Simulation summary

According to rSCAN, an atomically thin sheet of BiInSTe<sub>2</sub> has a calculated energy band gap of 0.8 eV.
According to SevenNet-l3i5 (machine-learned potential), WTiO<sub>5</sub> [Pmn2<sub>1</sub>, orthorhombic] has a K<sub>0</sub> of 144 GPa.
At the r2SCAN meta-GGA level, GaBC [P-6m2, hexagonal] shows an electronic density of states near the Fermi level (within about 0.2 eV) of 0.251 states/eV per atom and an average Fermi velocity of 7.811 10⁵ m/s.
According to DFT (PBE), TaSbO5 [P2/m] (+1.6% biaxial strain in the (001) plane) has a distance from oxygen to the furthest atom in its first coordination sphere of 2.222 angstrom and a strain component in the direction normal to (001) of -1.347 %.
According to DFT (PBE), Sr2HfZrO6 [I4/m] (remark: doubtful: it includes the strain energy of another functional's geometry) has a formation energy of -3.3 eV atom⁻¹.
According to DFT (PBEsol), CuPt-ordered InGaP2 [R3m] (+0.75% biaxial strain in the (0001) plane) has a CBM effective mass of 0.05 m0. Experimentally, InGaP2 (partially ordered, R3m) has an electron mass of 0.08 m_e (film, from linear shift of interface free-electron to acceptor line in GaAs/InGaP2 heterostructure, magneto-photoluminescence).
According to DFT (PBEsol), CuAu-ordered In<sub>0.5</sub>Ga<sub>0.5</sub>Sb (+3.6% shear strain between [110] and [001]) (remark: without LO-TO splitting) has a maximum zone-center phonon frequency (no LO-TO splitting) of 202 cm⁻¹.
According to DFT (PBE), Pb<sub>3</sub>Si<sub>5</sub>Ge<sub>8</sub> [Pmm2, orthorhombic] (on the lattice of Sn3Si5Ge8) has an electronic density of states near the Fermi level (within about 0.4 eV) of 0.128 states/eV per atom.